Simulation summary

r2SCAN with semicore states predicts that an O atom (bonded to 1 In and 2 Ga at 1.84 to 2.13 Å) in amorphous In-Ga oxide (In:Ga = 2:1) (defect-free, quenched sample 5) (remark: such values missed their lab check; a learned potential made the glass) has a ¹⁷O quadrupolar coupling constant C_Q of 5.80 MHz. LDA on r2SCAN+rVV10 geometries predicts that a free-standing (011) film of 8 cation layers cut from polar orthorhombic (Pca21) HfO2 (polar axis c, with 5 H2O taken up on each face per 37 Å² cell) (remark: the same calculation in r2SCAN+rVV10 missed its lab check; includes the effect of the field from its faces' net charge; the bare film is only metastable) has a reaction energy per H2O taken up by the bare film (negative if exothermic) of -1.529 eV. HSE06 predicts that the Mg_Si-C_i complex in 4H-SiC (4H polytype, charge -1, spin 1/2, on the quasi-cubic site of Si, about Cs symmetry, nucleus: C with 4 Si at 1.86 to 1.90 Å, 3.03 Å from the atom with the most spin, mean of 2 alike) has an isotropic HFCC for ¹³C of 11.5 MHz, an axial component b of the carbon-13 hyperfine tensor (A∥ = a + 2b) of 1.83 MHz, an atomic spin population (Voronoi partitioning) of 0.017 electrons, a s-orbital spin population in the atom's PAW sphere of 0.002 electrons and a spin-up minus spin-down p occupation in the atom's PAW sphere of 0.008 electrons. r2SCAN+rVV10 predicts that GaMe3 adsorbed on β-Si3N4(0001) with 6.0 Cl and 6.0 NH per nm² (associative (non-dissociative) adsorption at 0.67 nm⁻²) (remark: at best metastable, as a reacted form is lower in r2SCAN+rVV10) has a surface distortion energy of 0.00 eV, an E(adsorbate in adsorbed geometry) − E(relaxed free adsorbate) of 0.00 eV, an interaction energy of the deformed adsorbate and surface of -0.37 eV and a ΔEc,nl on adsorption (nonlocal dispersion term) of -0.25 eV. HSE06 gives Pr-substituted polar orthorhombic HfO2 with Pr on 18.8% of cation sites and 4.69% of the O sites vacant to compensate it (fully relaxed, single Hf26Pr6O61 SQS) (remark: not checked against measurements; the polar phase is strongly distorted) an a of 5.289 Å, a lattice parameter b of 5.140 Å and a lattice constant c of 5.185 Å. HSE06 gives Y_B in cubic BAs in F-43m (defect charge +2, Y relaxes away from the ideal site) (remark: rough, as its electronic state depends on the k-points; the force constants are rough) an Y–As bond-stretching force constant k (2 closest As among the neighbours of Y and of its original site) of 11.8 eV/Å², an Y–As bond-stretching force constant (3rd closest As atom among the neighbours of Y and of its original site) of 10.9 eV/Å², an Y–B bond-stretching force constant k (2 closest B among the neighbours of Y and of its original site) of 2.7 eV/Å², an Y–B bond-stretching force constant (3rd closest B atom among the neighbours of Y and of its original site) of 2.6 eV/Å² and an Y–As stretching force constant for the 4th nearest As among the neighbors of Y and of its initial site of 4.7 eV/Å². RPBE gives C GB diffusion in fcc Ir (along the Σ3(111)[1-10] STGB) (remark: the same calculation in r2SCAN missed its lab check) a sum of migration energy along [1-10] and any defect formation energy of 1.19 eV, a sum of migration energy along [11-2] and any defect formation energy of 1.19 eV, a minimum activation energy over directions, referenced to bulk diffusion of -0.30 eV and a segregation-corrected activation energy difference, Qgb + E_seg − Q_bulk (easiest direction) of -0.29 eV. RPBE//rev-vdW-DF2 gives the reaction HCOOH* → COOH* + H* on Mo(321) precovered with 2.4 (Cp) per nm² (1.67 nm² cell) (remark: not checked against measurements; the layer has a lower arrangement that the search missed) a reaction energy with each species adsorbed separately of -0.41 eV. r²SCAN predicts that an O atom (bonded to 3 Ga; 2.42 Å from the defect) at an O vacancy (charge +2; the missing O was bonded to 3 Ga; nearest metals Ga at 2.1 Å, Ga at 2.1 Å, Ga at 2.2 Å, Ga at 3.1 Å and Ga at 3.1 Å) in amorphous Ga2O3 (remark: not checked against measurements; a learned potential made the glass; without the cell's charged background, about 0.2 eV higher per unit of positive charge; with the core hole its sign may differ) has an initial-state O 1s core-level shift (CLS) from the mean O binding energy in the defect-free film of 0.05 eV and an O 1s binding energy shift in the initial-state approximation, relative to the same atom without the defect of 0.51 eV. HSE06-D3(BJ)//r2SCAN+rVV10 predicts that the etch step (*Ge)(*GeH)GeF2 + H2O(g) → (*GeH)GeF2(OH) + *GeH (H2O breaking the Ge-Ge back bond; once the site has reacted with 1 HF) on H-terminated Ge(110) (one H per surface Ge atom) (computational cell spanning 1.36 nm² in the surface plane) (remark: its k-points omit Γ, so the gap may be too wide) has a theoretical initial thin-slab band gap including surface states of 2.40 eV, a slab HOMO energy vs. vacuum before the reaction step of -5.42 eV, an E_LUMO − E_vac of the slab before reaction of -3.01 eV and a theoretical E_gap (thin slab, incl. surface states, products adsorbed) of 2.45 eV. HSEsol gives the Li_Mg-Li_Mg complex in Mg1 O1 (lowest-energy configuration for each charge state) (remark: the supercell may bias an open shell's anisotropy; not checked against measurements) a lowest diagonal component of the elastic dipole tensor in its principal axes, for charge state -1 and a Fermi level at the valence band edge (positive if it swells the crystal) of -2.9 eV, an intermediate principal value of the elastic dipole tensor (positive = expansive) for charge state -1, Fermi level at the VBM of 0.4 eV and a most positive principal value of the elastic dipole tensor for charge state -1, Fermi level pinned at the VBM (positive for an expansive defect) of 3.5 eV. a mean-field microkinetic model on rev-vdW-DF2 (worse than guessing on published processes) gives thermal ALD of Ti5Si3 on Si/Ti-terminated Ti5Si3(0001) from Ti(CH3)2Cp2, then SiH3N(CH3)2 (doses: 10 Pa for 2 s then 100 Pa for 10 s, with 5 s purges) (remark: this model missed its lab check; the model has no sink for the precursor's carbon, so any that stays limits growth; no growth of Ti5Si3, with solid SiC favoured; that may be false, as this functional puts deposition too far uphill) a net Si GPC at 300 °C of 0.00 atoms/nm², a net Ti GPC at 300 °C of 0.00 atoms/nm², a net Si GPC at 400 °C of 0.00 atoms/nm² and a net Ti GPC at 400 °C of 0.00 atoms/nm². rev-vdW-DF2 gives the reaction RuCl4* + H* → RuCl3* + HCl* on Ru(0001) precovered with 11.8 H per nm² (1.02 nm² cell) (remark: the barrier may be too high, as the path starts above the reactants' lowest state; the barrier may be too low, as DFT didn't follow the whole path; DFT didn't follow the whole path) a r(Ru···Cl) of the scissile bond in the transition structure of 2.57 Å, a forming Cl-H bond distance at the TS of 1.60 Å, a modulus of the imaginary harmonic frequency of the transition structure on a rigid slab of 758 1/cm, a Bader charge on the adsorbate in the transition state (net) of -0.72 e and an E_ZPE(TS) − E_ZPE(IS) of -0.12 eV. r²SCAN predicts that diffusion of the interstitial N along the coincidence interface of Al3Sc(111) with Ti-terminated TiN(111) (1:4 surface unit cells, twist angle 0°, in-plane strain in TiN of -3.4% and -3.4%) (remark: this method missed its lab check; an idealized interface) has a defect segregation energy, E_seg, from the Al3Sc bulk to the boundary (negative for attraction) of -1.05 eV. binary-encounter-Bethe (BEB) theory on G0W0 levels//ωB97X-D3(BJ) predicts that gaseous P(SH)2 (name: bis(sulfanyl)phosphorus) (remark: not checked against measurements) has a total electron-impact ionization cross section at 50 eV of 12.5 Å², a total electron-impact ionization cross section at 70 eV of 12.5 Å², a total electron-impact ionization cross section at 100 eV of 11.5 Å², a total electron-impact ionization cross section at 200 eV of 8.47 Å², a total electron-impact ionization cross section at 500 eV of 4.67 Å² and a total electron-impact ionization cross section at 1000 eV of 2.76 Å². HSE06 gives interstitial Ar in rhombohedral YOF in R-3m a nearest-neighbour Ar–O distance, charge state +1 of 2.31 Å and a nearest-neighbour Ar–F distance, charge state -2 of 2.45 Å.